DFT results

r2SCAN+rVV10 run on clean CoSi2(111) terminated by a Si-Co-Si trilayer, butanethiol adsorbed, 1.10 nm² cell finished: shortest distance from the molecule's S to the surface's Co = 2.25 Å, net Bader charge of the adsorbed molecule = 0.08 e